First-principles data

Task: estimate the r2SCAN with spin–orbit coupling result for Ag3PSe4 [Pmn21] (remark: The undoped crystal's own electrons and holes change the coefficient by 10 μV/K or more up to 10¹⁹ per cm³ at 900 K, and the second set's often at heavier doping and lower temperature too. Those values hang on the gap, and on giving electrons and holes the same relaxation time. r2SCAN usually makes a gap too narrow. HSE06 gives these bands a gap of 1.40 eV).
Answer: intrinsic thermopower at 600 K with a scattering rate proportional to the density of states -672 μV K⁻¹ and intrinsic thermopower at 900 K with a scattering rate proportional to the density of states -436 μV K⁻¹

Q: What does r2SCAN+U give for rhombohedral GdMn₃O₁₂V₄ [No. 148]?
A: The ΔHf is -2.55 eV per atom.